* a parallel bilayer of MoS2 sliding from AbA BcB to AbA CaC stacking, sites lettered from the bottom, anions in capitals: DFT (LDA) (remark: not checked against measurements) lattice constant set equal to that of the freestanding monolayer 3.120 Å, shift in the vacuum electrostatic potential step, Δ(V_above − V_below) 168.2 mV, switchable 2D sheet polarization (half the size of the change in dipole per area normal to the plane) 0.744 pC/m, interlayer sliding barrier 19.56 meV per unit cell, energy barrier per unit area for interlayer sliding 2.320 meV/Å^2, peak interlayer shear stress τ_max 662 MPa
* a 4-layer stack of WS2 in AbA BcB CbC BcB stacking, sites lettered from the bottom, anions in capitals: optB86b-vdW (remark: not checked against measurements) lattice constant set equal to that of the freestanding monolayer 3.168 Å, interlayer binding energy per van der Waals gap 25.26 meV/Å^2, out-of-plane potential difference (top minus bottom, in vacuum) -57.7 mV, out-of-plane dipole moment per unit area P_2D (positive upward) -0.511 pC/m
* 3-layer stack of BN in Ab Bc Ab stacking, site order: bottom to top, uppercase = anion: rev-vdW-DF2 (remark: not checked against measurements) lattice constant set equal to that of the freestanding monolayer 2.509 Å, interlayer binding energy per van der Waals gap 20.81 meV/Å^2, out-of-plane potential difference (top minus bottom, in vacuum) 0.0 mV, out-of-plane dipole moment per unit area P_2D (positive upward) 0.000 pC/m
* van der Waals stack of 5 WSe2 sheets in the order AbA, BcB, AbA, CaC, AbA, site order: bottom to top, uppercase = anion: rev-vdW-DF2 (remark: not checked against measurements) lattice constant set equal to that of the freestanding monolayer 3.299 Å, interlayer binding energy per van der Waals gap 22.47 meV/Å^2, out-of-plane potential difference (top minus bottom, in vacuum) 0.1 mV, out-of-plane dipole moment per unit area P_2D (positive upward) 0.001 pC/m